Computed values

When a C atom (in C3H9Si; bonded to 3 H and Si; C-Si 1.86 Å; one of 2 alike) of reacted SiHMe3 (split into C3H9Si (on Hf and O) and H (on Hf)) on bare monoclinic HfO2(001) (coverage 0.95 per nm²) is calculated with PBEsol ΔSCF on r²SCAN+rVV10 geometries (remark: not checked against measurements; the surface is metastable, as it has a lower form; other products may be lower), the core-level C 1s binding-energy shift (relative to C bonded to 3 H and Si in gaseous SiHMe3) is -0.32 eV.
When a C atom (in a molecule with no bond to the surface; bonded to 3 H and Pt; one of 3 alike) of intact adsorbed Pt(MeCp)Me3 on non-crystalline Al2O3 carrying 7.2 OH per nm² of surface (0.90 nm⁻² coverage) is calculated with r²SCAN ΔSCF on r²SCAN+rVV10 geometries (remark: not checked against measurements; one small patch, and a learned potential made the glass; the surface is metastable, as it has a lower form), the core-level C 1s binding-energy shift (relative to C bonded to 3 H and Pt in gaseous Pt(MeCp)Me3) is -0.55 eV, the initial-state part of the C 1s shift (relative to C bonded to 3 H and Pt in gaseous Pt(MeCp)Me3) is 0.10 eV and the final-state (screening) part of the C 1s shift (relative to C bonded to 3 H and Pt in gaseous Pt(MeCp)Me3) is -0.65 eV.
We ran PBEsol ΔSCF on r²SCAN+rVV10 geometries on a C atom (in C3H9NSi; bonded to 3 H and N; one of 2 alike) of the adsorbed product of the step O-SiMe2(NMe2)* + H → O-SiMe(NMe2)* + CH4 (earlier: SiMe2(NMe2)2 binds at O-H and loses NMe2 as HNMe2) on (101) face of alpha-cristobalite SiO2 carrying 4.9 hydroxyls per square nanometre as single silanols (0.61 nm⁻² coverage) (remark: not checked against measurements; the product may have lower forms) and found that its core-level C 1s binding-energy shift (relative to C bonded to 3 H and N in gaseous SiMe2(NMe2)2) is 0.16 eV.
When a C atom (bonded to 2 H and 2 C) of intact adsorbed Si(nPr)(OMe)3 on hydroxylated monoclinic ZrO2 (-111) facet with 4.5 μ-OH groups per nm² (0.75 nm⁻² coverage) is calculated with PBEsol ΔSCF on r²SCAN+rVV10 geometries (remark: not checked against measurements; a bond of the surface opens), the core-level C 1s binding-energy shift (relative to C bonded to 2 H and 2 C in gaseous Si(nPr)(OMe)3) is -0.41 eV.
When a C atom (in C10H10Hf; bonded to H and 2 C, and to 2 W of the surface; one of 2 alike) of reacted HfCp2Me2 (split into C10H10Hf (on W) and 2 × CH3 (on W)) on bare W(110) (coverage 0.88 per nm²) is calculated with r²SCAN ΔSCF on r²SCAN+rVV10 geometries (remark: not checked against measurements; other products may be lower), the core-level C 1s binding-energy shift (relative to C bonded to H, 2 C and Hf in gaseous HfCp2Me2, after adding the adsorbate-free surface's work function) is -0.72 eV.
We ran HSE06 ΔSCF on a C atom (bonded to 1 P at 1.92 Å and 3 Si at 1.92 to 1.95 Å; bonded to the added P; 1.2 Å into the 4H-SiC from the interface at the Si face (0001) of 4H-SiC) at a Si dangling bond (backed by three C) with P in place of the Si (charge 0; 0.5 Å into the 4H-SiC from the interface at the Si face (0001) of 4H-SiC) in a stack of SiO2 on the polar faces of 4H-SiC (model 3) (remark: atoms' shifts narrowly missed their lab check; one small model of the interface) and found that its core-level C 1s binding-energy shift (relative to the mean line inside the 4H-SiC without the defect) is 0.74 eV.
We ran PBEsol ΔSCF on r²SCAN+rVV10 geometries on a C atom (bonded to 3 H and C) of intact adsorbed Si(nPr)(OMe)3 on OH-terminated anatase TiO2(001) (4.7 terminal OH nm⁻²) (0.78 nm⁻² coverage) (remark: not checked against measurements; the real surface's full reconstruction is left out) and found that its core-level C 1s binding-energy shift (relative to C bonded to 3 H and C in gaseous Si(nPr)(OMe)3) is -0.30 eV.
When a C atom (in CH3; bonded to 3 H, and to 3 Ru of the surface) of reacted Pt(MeCp)Me3 (split into C2H6Pt (on Ru), C6H7 (on Ru) and CH3 (on Ru)) on bare Ru(0001) (coverage 0.99 per nm²) is calculated with RPBE ΔSCF on r²SCAN+rVV10 geometries (remark: not checked against measurements; other products may be lower), the core-level C 1s binding-energy shift (relative to C bonded to 3 H and Pt in gaseous Pt(MeCp)Me3, after adding the adsorbate-free surface's work function) is -0.13 eV.